Simulation summary

B3LYP-D4/C-PCM with 12 explicit outer waters gives [Cr(C2H6NO)(H2O)4]2+ (solvent: water) (octahedral, quartet, ligand bound by 1 alcohol O and 1 amine N; ligand, in any protonation state: ethanolamine) a mean bond length from Cr to the ligand's alcohol O of 1.919 angstrom, a mean coordination bond length ⟨Cr–N(amine)⟩ of 2.061 angstrom, an average chromium–water bond length of 2.030 angstrom, a no. of H-bonds donated to outer H₂O of 9 and a no. of H-bonds accepted from outer H₂O of 3.